| compound | symmetry | case | theory | remark | result | measured |
|---|---|---|---|---|---|---|
| Sm2CoCrO6 | P21/c | - | DFT-r2SCAN | 4f moments left out | highest magnetic moment on any atom 2.34 μB; μ_0M_s 0.32 T; energetic preference for ferromagnetism over the lowest-lying alternative ordering 29 meV per magnetic atom | - |
| CrBeB | Pnma | no spin | DFT-r2SCAN | - | rigidity modulus 202 GPa; Young's modulus 479 GPa | - |
| K4MnN3 | P-31m | - | DFT-r2SCAN | - | mean atomic volume 25 Å³/atom | - |
| Cs2PbSn | Pnn2 | - | r2SCAN+rVV10 | - | mass density 4.98 g/cm3; cohesive energy per atom 2.34 eV atom⁻¹ | - |
| Li5Ru4Rh6Si5 | I4/mmm | - | DFT-r2SCAN | - | mean atomic volume 12 Å³/atom | - |
| P | R-3m | - | r2SCAN+rVV10 | - | E_form 0.1 eV atom⁻¹ | P (red): formation enthalpy = -18 kJ/mol, or -0.187 eV/atom (relative to white P) |
| NaOsSn4 | I4/mcm | - | DFT-r2SCAN | - | E_form 0.0 eV atom⁻¹ | - |
| Cs2SrMgBi2 | Pccm | - | DFT-PBE | - | mass density 4.85 g/cm3; energy relative to competing phases 16 meV atom⁻¹; cohesive energy per atom 2.19 eV atom⁻¹ | - |